Computed values

Q: What does DFT (r2SCAN) give for tetragonal Al2AuIr2MnTi2 in No. 115?
A: The orbital-resolved DOS at E_F for Ti 3d (eV⁻¹ per Ti atom) is 0.36, the orbital-resolved DOS at E_F for Mn 3d (eV⁻¹ per Mn atom) is 0.27, the orbital-resolved DOS at E_F for Ir 5d (eV⁻¹ per Ir atom) is 0.31, the orbital-resolved DOS at E_F for Au 5d (eV⁻¹ per Au atom) is 0.18 and the orbital-resolved DOS at E_F for Al 3p (eV⁻¹ per Al atom) is 0.16.

Task: estimate the DFT (r2SCAN) result for Y2Au3Al4Si2 in Cmmm.
Answer: orbital-resolved DOS at E_F for Y 4d (eV⁻¹ per Y atom) 0.57, orbital-resolved DOS at E_F for Au 5d (eV⁻¹ per Au atom) 0.055, orbital-resolved DOS at E_F for Al 3p (eV⁻¹ per Al atom) 0.27 and orbital-resolved DOS at E_F for Si 3p (eV⁻¹ per Si atom) 0.15

Task: estimate the DFT (r2SCAN) result for TaV3Mo8 in Cmmm.
Answer: orbital-resolved DOS at E_F for Ta 5d (eV⁻¹ per Ta atom) 0.36, orbital-resolved DOS at E_F for V 3d (eV⁻¹ per V atom) 0.74 and orbital-resolved DOS at E_F for Mo 4d (eV⁻¹ per Mo atom) 0.39

Task: estimate the DFT (r2SCAN) result for orthorhombic InRu5Y6 in No. 65.
Answer: orbital-resolved DOS at E_F for Y 4d (eV⁻¹ per Y atom) 0.28, orbital-resolved DOS at E_F for Ru 4d (eV⁻¹ per Ru atom) 0.35, orbital-resolved DOS at E_F for In 5s (eV⁻¹ per In atom) 0.044 and orbital-resolved DOS at E_F for In 5p (eV⁻¹ per In atom) 0.20

Task: estimate the r2SCAN+rVV10 result for monoclinic SnCuGeTe3 in No. 11.
Answer: orbital-resolved DOS at E_F for Cu 3d (eV⁻¹ per Cu atom) 0.26, orbital-resolved DOS at E_F for Sn 5s (eV⁻¹ per Sn atom) 0.13, orbital-resolved DOS at E_F for Sn 5p (eV⁻¹ per Sn atom) 0.16, orbital-resolved DOS at E_F for Ge 4s (eV⁻¹ per Ge atom) 0.25, orbital-resolved DOS at E_F for Ge 4p (eV⁻¹ per Ge atom) 0.11 and orbital-resolved DOS at E_F for Te 5s (eV⁻¹ per Te atom) 0.010

Q: What does DFT (r2SCAN) give for monoclinic La6N5F in No. 12?
A: The orbital-resolved DOS at E_F for La 5d (eV⁻¹ per La atom) is 0.40, the orbital-resolved DOS at E_F for La 4f (eV⁻¹ per La atom) is 0.054, the orbital-resolved DOS at E_F for N 2p (eV⁻¹ per N atom) is 0.044 and the orbital-resolved DOS at E_F for F 2p (eV⁻¹ per F atom) is 0.017.

Q: What does DFT (r2SCAN) give for orthorhombic Sn2ScY in No. 26?
A: The orbital-resolved DOS at E_F for Y 4d (eV⁻¹ per Y atom) is 0.61, the orbital-resolved DOS at E_F for Sc 3d (eV⁻¹ per Sc atom) is 0.80, the orbital-resolved DOS at E_F for Sn 5s (eV⁻¹ per Sn atom) is 0.010 and the orbital-resolved DOS at E_F for Sn 5p (eV⁻¹ per Sn atom) is 0.19.

Q: What does DFT (r2SCAN) give for tetragonal InPd7 in No. 139?
A: The orbital-resolved DOS at E_F for Pd 4d (eV⁻¹ per Pd atom) is 1.26, the orbital-resolved DOS at E_F for In 5s (eV⁻¹ per In atom) is 0.13 and the orbital-resolved DOS at E_F for In 5p (eV⁻¹ per In atom) is 0.18.

Q: What does DFT (r2SCAN) give for BaRhAsF in P4/nmm?
A: The orbital-resolved DOS at E_F for Ba 5d (eV⁻¹ per Ba atom) is 0.18, the orbital-resolved DOS at E_F for Rh 4d (eV⁻¹ per Rh atom) is 0.62, the orbital-resolved DOS at E_F for As 4s (eV⁻¹ per As atom) is 0.008, the orbital-resolved DOS at E_F for As 4p (eV⁻¹ per As atom) is 0.37 and the orbital-resolved DOS at E_F for F 2p (eV⁻¹ per F atom) is 0.009.

Task: estimate the DFT (r2SCAN) result for tetragonal AuPtNi2 in No. 129.
Answer: orbital-resolved DOS at E_F for Ni 3d (eV⁻¹ per Ni atom) 1.23, orbital-resolved DOS at E_F for Pt 5d (eV⁻¹ per Pt atom) 0.62 and orbital-resolved DOS at E_F for Au 5d (eV⁻¹ per Au atom) 0.13

Task: estimate the r2SCAN+U result for orthorhombic RhNiZnO4 in No. 74.
Answer: orbital-resolved DOS at E_F for Zn 3d (eV⁻¹ per Zn atom) 0.038, orbital-resolved DOS at E_F for Ni 3d (eV⁻¹ per Ni atom) 0.14, orbital-resolved DOS at E_F for Rh 4d (eV⁻¹ per Rh atom) 1.31 and orbital-resolved DOS at E_F for O 2p (eV⁻¹ per O atom) 0.25

Q: What does DFT (r2SCAN) give for hexagonal Zr5Hf in No. 189?
A: The orbital-resolved DOS at E_F for Hf 5d (eV⁻¹ per Hf atom) is 0.59 and the orbital-resolved DOS at E_F for Zr 4d (eV⁻¹ per Zr atom) is 0.68.

Q: What does DFT (r2SCAN) give for tetragonal Al4Fe9La6As in No. 140?
A: The orbital-resolved DOS at E_F for La 5d (eV⁻¹ per La atom) is 0.94, the orbital-resolved DOS at E_F for La 4f (eV⁻¹ per La atom) is 0.11, the orbital-resolved DOS at E_F for Fe 3d (eV⁻¹ per Fe atom) is 0.72, the orbital-resolved DOS at E_F for Al 3p (eV⁻¹ per Al atom) is 0.33, the orbital-resolved DOS at E_F for As 4s (eV⁻¹ per As atom) is 0.030 and the orbital-resolved DOS at E_F for As 4p (eV⁻¹ per As atom) is 0.11.

Task: estimate the DFT (r2SCAN) result for monoclinic AlAu6Zr2 in No. 12.
Answer: orbital-resolved DOS at E_F for Zr 4d (eV⁻¹ per Zr atom) 0.60, orbital-resolved DOS at E_F for Au 5d (eV⁻¹ per Au atom) 0.051 and orbital-resolved DOS at E_F for Al 3p (eV⁻¹ per Al atom) 0.15

Q: What does DFT (r2SCAN) give for orthorhombic ZnCu5Pd2 in No. 55?
A: The orbital-resolved DOS at E_F for Pd 4d (eV⁻¹ per Pd atom) is 0.13, the orbital-resolved DOS at E_F for Cu 3d (eV⁻¹ per Cu atom) is 0.084 and the orbital-resolved DOS at E_F for Zn 3d (eV⁻¹ per Zn atom) is 0.005.

Task: estimate the DFT (r2SCAN) result for orthorhombic GaZn5La6 in No. 65.
Answer: orbital-resolved DOS at E_F for La 5d (eV⁻¹ per La atom) 1.47, orbital-resolved DOS at E_F for La 4f (eV⁻¹ per La atom) 0.15, orbital-resolved DOS at E_F for Zn 3d (eV⁻¹ per Zn atom) 0.019, orbital-resolved DOS at E_F for Ga 4s (eV⁻¹ per Ga atom) 0.038 and orbital-resolved DOS at E_F for Ga 4p (eV⁻¹ per Ga atom) 0.77

Q: What does DFT (r2SCAN) give for monoclinic TiRhMnSe4 in No. 8?
A: The orbital-resolved DOS at E_F for Mn 3d (eV⁻¹ per Mn atom) is 0.20, the orbital-resolved DOS at E_F for Rh 4d (eV⁻¹ per Rh atom) is 0.60, the orbital-resolved DOS at E_F for Ti 3d (eV⁻¹ per Ti atom) is 0.60 and the orbital-resolved DOS at E_F for Se 4p (eV⁻¹ per Se atom) is 0.14.

Task: estimate the DFT (r2SCAN) result for orthorhombic InZn2Y6 in No. 71.
Answer: orbital-resolved DOS at E_F for Y 4d (eV⁻¹ per Y atom) 0.89, orbital-resolved DOS at E_F for Zn 3d (eV⁻¹ per Zn atom) 0.015, orbital-resolved DOS at E_F for In 5s (eV⁻¹ per In atom) 0.024 and orbital-resolved DOS at E_F for In 5p (eV⁻¹ per In atom) 0.27

Task: estimate the r2SCAN+rVV10 result for La3NiBi in Pnma.
Answer: orbital-resolved DOS at E_F for La 5d (eV⁻¹ per La atom) 0.32, orbital-resolved DOS at E_F for La 4f (eV⁻¹ per La atom) 0.034, orbital-resolved DOS at E_F for Ni 3d (eV⁻¹ per Ni atom) 0.090, orbital-resolved DOS at E_F for Bi 6s (eV⁻¹ per Bi atom) 0.007 and orbital-resolved DOS at E_F for Bi 6p (eV⁻¹ per Bi atom) 0.087

Task: estimate the DFT (r2SCAN) result for LaHfN2 in R-3m.
Answer: orbital-resolved DOS at E_F for La 5d (eV⁻¹ per La atom) 0.58, orbital-resolved DOS at E_F for La 4f (eV⁻¹ per La atom) 0.10, orbital-resolved DOS at E_F for Hf 5d (eV⁻¹ per Hf atom) 0.19 and orbital-resolved DOS at E_F for N 2p (eV⁻¹ per N atom) 0.079

Task: estimate the DFT (r2SCAN) result for cubic SnCuPd2 in No. 225.
Answer: orbital-resolved DOS at E_F for Pd 4d (eV⁻¹ per Pd atom) 0.25, orbital-resolved DOS at E_F for Cu 3d (eV⁻¹ per Cu atom) 0.12, orbital-resolved DOS at E_F for Sn 5s (eV⁻¹ per Sn atom) 0.075 and orbital-resolved DOS at E_F for Sn 5p (eV⁻¹ per Sn atom) 0.49

Task: estimate the r2SCAN+rVV10 result for orthorhombic BiLa4SbN in No. 63.
Answer: orbital-resolved DOS at E_F for La 5d (eV⁻¹ per La atom) 0.64, orbital-resolved DOS at E_F for La 4f (eV⁻¹ per La atom) 0.070, orbital-resolved DOS at E_F for Bi 6s (eV⁻¹ per Bi atom) 0.005, orbital-resolved DOS at E_F for Bi 6p (eV⁻¹ per Bi atom) 0.053, orbital-resolved DOS at E_F for Sb 5s (eV⁻¹ per Sb atom) 0.007 and orbital-resolved DOS at E_F for Sb 5p (eV⁻¹ per Sb atom) 0.055

Task: estimate the DFT (r2SCAN) result for CuZn15 in P-6m2.
Answer: orbital-resolved DOS at E_F for Cu 3d (eV⁻¹ per Cu atom) 0.047 and orbital-resolved DOS at E_F for Zn 3d (eV⁻¹ per Zn atom) 0.005

Task: estimate the DFT (r2SCAN) result for tetragonal Rh2LaSi2 in No. 139.
Answer: orbital-resolved DOS at E_F for La 5d (eV⁻¹ per La atom) 0.76, orbital-resolved DOS at E_F for La 4f (eV⁻¹ per La atom) 0.077, orbital-resolved DOS at E_F for Rh 4d (eV⁻¹ per Rh atom) 0.43 and orbital-resolved DOS at E_F for Si 3p (eV⁻¹ per Si atom) 0.28